compound  system  method  remark  C_Q(¹¹⁵In) [MHz]
amorphous InGaZnO4 (cooled at 3 K/ps)  In atom (bonded to 5 O; to 6 O without the defect; 2.47 Å from the defect) at an O vacancy (charge +2; the missing O was bonded to 1 In and 2 Ga; nearest metals Ga at 2.2 Å, In at 2.5 Å, Ga at 2.7 Å, Ga at 3.2 Å and In at 3.7 Å)  HSE06 on r²SCAN geometries  such values missed their lab check, which had only other elements; a learned potential made the glass; includes a lasting rearrangement of the glass  197